Calculated properties

* vacant O site near the junction of HfSiO4 with the (001) surface of Si, 1.2 Å into the amorphous HfSiO4 from interface 2, the lower (001) face of Si against HfSiO4, at a site bonded to 1 Hf + 1 Si: HISS (remark: one site in one model; one charge is only metastable; the same calculation in HSE06 missed its lab check) (+1/0) charge transition level above the Si VBM -0.10 eV